Computed values

With RPBE, we obtain for In (space group I4/mmm) (body-centred tetragonal structure, in shear on (011) along [11-1], other stresses relaxed) (remark: in r2SCAN the structure is unstable, or nearly so, even before it's strained; so low a stress is rough, and there may be a later peak) a true stress in shear at 1.4% strain of 0.02 GPa, a true stress in shear at 3.5% strain of 0.03 GPa, a true stress in shear at 7% strain of 0.11 GPa, a true stress in shear at 10.5% strain of 0.24 GPa, a true stress in shear at 14% strain of 0.36 GPa and a true stress in shear at 17.5% strain of 0.44 GPa. With r²SCAN, we obtain for a Zn atom (bonded to 4 O; 2.07 Å from the defect) at an O vacancy (charge +2; the missing O was bonded to 1 Ga and 3 Zn; nearest metals Zn at 1.8 Å, Zn at 2.1 Å, Zn at 2.3 Å, Ga at 2.5 Å and Zn at 3.2 Å) in amorphous Ga-Zn-O with Ga:Zn = 1:5 (remark: not checked against measurements; a learned potential made the glass; without the cell's charged background, about 0.2 eV higher per unit of positive charge; with the core hole its sign may differ) an initial-state Zn 1s core-level binding energy shift relative to the Zn average in the defect-free film of 0.28 eV and a ΔEB(Zn 1s, initial state) with respect to the same site in the defect-free cell of 0.28 eV. Calculations on the attack of HF on Sn(CH3)2(OH)-OSn(OH)2CH3 (a cluster representing a tin-oxo resist) that breaks the Sn–O bond in water (3 additional explicit water molecules, 1 M etchant, pathway in which the metal first binds the incoming group) with LC-ωPBE-D3(BJ)/SMD//B3LYP-D4 (remark: this method missed its lab check; the metal has fewer neighbors than in many solids, so may react far more easily than its film; the metal may hold too few waters; ωB97M-V's barriers on metals are below measured ones; forms with a further bridge, which can be much lower, were left out) yield a Gibbs free energy of activation ΔG‡ at 25 °C for the greatest climb from the reactants or any previously reached minimum of 27.4 kJ mol⁻¹ and a per-bond log10 TST rate (rate in s⁻¹) for 1 M etchant at T = 25 °C of 8.0. With r2SCAN+rVV10 with HSE06 band edges, we obtain for Sr on Al's site in GaAlSb2 (space group P-4m2) (an ordered alloy) (remark: a further charge may be stable; this method missed its lab check) a maximum stable charge state, q_max of 0.00 e and a q_min (lowest stable charge state) of -1 e. With PBEsol on HSE06 geometries, we obtain for a substitutional Au impurity adjacent to interstitial vanadium in diamond cubic Si (charge 0, spin 1, about C3v symmetry, nucleus: V with 9 Si at 2.46 to 2.75 Å and 1 Au at 2.58 Å, part of the defect and with the most spin) (remark: not checked against measurements) an eQV_zz/h (⁵¹V) of 0.42 MHz. With DD-PBE0 on HSE06 geometries, we obtain for Y on Hf's site next to interstitial H in HfZrO4 (space group Pc) (polar orthorhombic phase, Hf and Zr in alternate (001) planes, charge +1, spin 1/2, about C1 symmetry, nucleus: Zr with 7 O at 2.09 to 2.27 Å, 2.11 Å from the atom with the most spin) (remark: the isotropic part lacks core polarization) an axial hyperfine parameter b of ⁹¹Zr (defined by A∥ = a + 2b) of 0.34 MHz. Calculations on Al(CH3)Cl* → AlCl* + CH3* on Al-terminated Ni2Al3(10-11) with rev-vdW-DF2 (remark: the barrier may be too low, as DFT didn't follow the whole path) yield a TS Al···C distance (bond cleavage) of 2.52 Å, a ν‡ (magnitude of the imaginary frequency, fixed slab) of 83 cm⁻¹, a Bader charge on the adsorbate in the transition state (net) of -0.82 e and a change in forward activation energy on including zero-point energy of -0.02 eV. With harmonic transition-state theory on rev-vdW-DF2, we obtain for the reaction MoCp2Cl2* → Mo(cyclo[CCHCHCHCH])CpCl2* + H* on Mo(110) precovered with 9.1 CO per nm² (slab cell with a surface area of 1.75 nm²) (remark: this method missed its lab check on clean surfaces' barriers; an adsorbed state may be short-lived; may be too fast, as any rise to the separated fragments isn't counted) a log10(k1/s⁻¹), forward step, T = 200 °C of 1.9, a log10(k1/s⁻¹), forward step, T = 300 °C of 3.8 and a log10(k1/s⁻¹), forward step, T = 400 °C of 5.1. With r2SCAN+rVV10, we obtain for the Mo(110)/wz-Al0.67Sc0.33N(0001)/Mo(110) heterostructure under short-circuit conditions (8 cation planes thick, ordered alloy with zigzag chains of the rarer cation, bcc Mo strained to fit the film, abrupt single-domain model, with Hf in place of all the outermost cations at its top interface, polarized away from the top interface, planes counted from the interface that the polarization points away from) (remark: not checked against measurements) a LDOS at EF (cation plane 7) of 0.011 per eV per cation and a LDOS at EF (cation plane 8) of 0.051 per eV per cation. Calculations on C on O's site next to Si on Hf's site in monoclinic HfO2 (space group P21/c) (charge -1, spin 1/2, on the O site with 4 Hf at a mean 2.20 Å, about C1 symmetry, nucleus: O with 1 Si at 1.66 Å and 2 Hf at 2.06 to 2.14 Å, 2.74 Å from the atom with the most spin) with HSE (remark: this charge is never the stable one) yield an oxygen-17 hyperfine interaction tensor eigenvalue closest to zero of -4.24 MHz, a principal component of A(¹⁷O) with the second-largest magnitude of -4.27 MHz, a ¹⁷O HFC principal value Aii (greatest in magnitude) of -11.1 MHz and a core contribution to the ¹⁷O Fermi contact term of 1.52 MHz. With rev-vdW-DF2, we obtain for SiH2I adsorbed on Si-terminated C54-TiSi2(111) precovered with 3.9 (Cp) per nm² (slab cell with a surface area of 1.82 nm²) (remark: the layer has a lower arrangement that the search missed) a nearest-neighbor distance from adsorbate Si to surface Si of 2.28 Å, a nearest surface Ti distance from adsorbate Si of 2.85 Å, a nearest surface Ti distance from adsorbate H of 1.96 Å, a d_max(Si-H) within the adsorbate of 1.60 Å and a silicon–iodine bond length in the adsorbate of 2.51 Å. Calculations on a C substitutional on Ga (CGa) in ordered Ga0.875Al0.125As (space group F-43m) (ordered alloy, Wyckoff position 4a, coordinated by 4 As at an average distance of 2.46 Å) with DD-RSH-CAM (remark: this method missed its lab check on levels) yield a zero-phonon line energy E_ZPL for capture of a hole by the defect with charge 0 of 1.14 eV, a relaxation energy for hole capture in charge state 0 of 0.12 eV, a ⟨ħω⟩ (h⁺ capture, initial q = 0) of 29 meV, a lower bound on the electron–phonon coupling strength (Huang–Rhys S) for hole capture at defect charge 0 of 4.3, a classical barrier for nonradiative hole capture in charge state 0 of 2.10 eV and an emission maximum assuming radiative hole capture by a center of charge 0 of 1.02 eV. With rev-vdW-DF2, we obtain for the dissociation of adsorbed Co(CO)3(NO) into adsorbed Co(CO)3 and NO on mixed Co/Si-terminated CoSi(100) precovered with 20.5 cobalt atoms per nm² (slab cell with a surface area of 1.17 nm²) a TS Co···N distance (bond cleavage) of 2.13 Å, a ν‡ (magnitude of the imaginary frequency, fixed slab) of 233 cm⁻¹, a Bader charge on the adsorbate in the transition state (net) of -1.58 e and a change in forward activation energy on including zero-point energy of -0.03 eV. Calculations on the band of the skeletal bend at CH bonded to two C and Hf (mixed with the skeletal bend at Hf bonded to five C and three O; bend of CH bonded to two C and Hf; 2 modes per cell) at the reacting site after the step O-H* + (O)2Hf(C5H5)(NMe2)* → (O)3Hf(C5H5)* + HNMe2 (earlier: HfCp(NMe2)3 binds at O-H and loses NMe2 as HNMe2, then the grafted group loses NMe2 as HNMe2 to another O-H) on a-SiO2 terminated by OH at an areal density of 4.1 nm⁻² (1.5 nm² per periodic cell) with r2SCAN+rVV10 (remark: such values missed their lab check in r2SCAN+rVV10; one small patch, and a learned potential made the glass; the product may have lower forms) yield a harmonic vibrational frequency (intensity-weighted average) of 863 cm⁻¹. With r2SCAN ΔSCF, we obtain for a Ga atom (with a share of the trapped electrons; neighbours O at 1.88, 1.91 and 2.04 Å; nearest metal Zn at 2.37 Å; 5.64 Å from the defect) at interstitial H (charge -1; as a hydroxyl; nearest metals Ga at 2.4 Å, Ga at 2.4 Å, Ga at 2.6 Å, Ga at 2.9 Å and Ga at 3.0 Å) in amorphous Ga-Zn-O with Ga:Zn = 2:1 (remark: not checked against measurements; a learned potential made the glass; metals trap two of the electrons; includes a lasting rearrangement of the glass; without the cell's charged background, about 0.2 eV higher per unit of positive charge) a Ga 2p XPS binding energy shift vs. the mean over Ga atoms in the defect-free film of -0.64 eV. With RPBE, we obtain for N diffusion along the coincidence interface of Rh(111) with O-terminated α-quartz SiO2(0001) (13:4 coincidence cell, rotation angle 13.9°, SiO2 strained by -1.5% and -1.5%) (remark: the same calculation in r2SCAN missed its lab check; an idealized interface; some host atoms leave their sites in the lowest form) a ΔE(N_i) relative to the most stable N state there of 0.00 eV.